Computed values

r2SCAN+rVV10 gives orthorhombic Cu3Sc4Te8 (space group Imm2, no. 44) a Fermi-level density of states g(EF) in the presence of SOC of 0.20 per eV per atom.

r2SCAN gives tetragonal Pd2AuZn9 (space group P4/mmm, no. 123) a Fermi-level density of states g(EF) in the presence of SOC of 0.28 per eV per atom.

r2SCAN+rVV10 predicts that tetragonal InPuOTe2 (space group P4/nmm, no. 129) has a Fermi-level density of states g(EF) in the presence of SOC of 0.68 per eV per atom.

r2SCAN gives monoclinic La3Au4Sn2 (space group C2/m, no. 12) a Fermi-level density of states g(EF) in the presence of SOC of 0.28 per eV per atom.

r2SCAN predicts that tetragonal ordered LaPd2Sb1.5As0.5 (space group P-4m2, no. 115) has a Fermi-level density of states g(EF) in the presence of SOC of 0.35 per eV per atom.

r2SCAN gives rhombohedral W2Cr3Fe (space group R-3m, no. 166) a Fermi-level density of states g(EF) in the presence of SOC of 0.99 per eV per atom and a cohesive energy Ec including the spin-orbit interaction of 4.81 eV per atom.

r2SCAN gives rhombohedral MgRuIr2Ga4 (space group R-3m, no. 166) a Fermi-level density of states g(EF) in the presence of SOC of 0.28 per eV per atom.

r2SCAN gives Sr2IrIn3 (space group P63/mmc) a Fermi-level density of states g(EF) in the presence of SOC of 0.44 per eV per atom.

r2SCAN gives tetragonal Au3Sn (space group I4/mmm, no. 139) a Fermi-level density of states g(EF) in the presence of SOC of 0.25 per eV per atom.

r2SCAN gives orthorhombic HfZrTiRh (space group Imm2, no. 44) a Fermi-level density of states g(EF) in the presence of SOC of 0.77 per eV per atom and a cohesive energy Ec including the spin-orbit interaction of 5.82 eV per atom.

r2SCAN+rVV10 predicts that monoclinic Ca2GaBiAs (space group P21/m, no. 11) has a Fermi-level density of states g(EF) in the presence of SOC of 0.42 per eV per atom.

r2SCAN+rVV10 predicts that monoclinic Ba3Ni2Sb4 (space group C2/m, no. 12) has a Fermi-level density of states g(EF) in the presence of SOC of 0.51 per eV per atom.

r2SCAN gives monoclinic Zr5TiIr6 (space group C2/m, no. 12) a Fermi-level density of states g(EF) in the presence of SOC of 0.35 per eV per atom and a cohesive energy Ec including the spin-orbit interaction of 6.88 eV per atom.

r2SCAN gives tetragonal RuRh9Pt2 (space group P4/mmm, no. 123) a Fermi-level density of states g(EF) in the presence of SOC of 1.23 per eV per atom and a cohesive energy Ec including the spin-orbit interaction of 5.33 eV per atom.

r2SCAN gives Cu2US4 (space group Imma) a Fermi-level density of states g(EF) in the presence of SOC of 0.48 per eV per atom.

r2SCAN+rVV10 predicts that monoclinic Tl2Po5 (space group C2/m, no. 12) has a Fermi-level density of states g(EF) in the presence of SOC of 0.40 per eV per atom.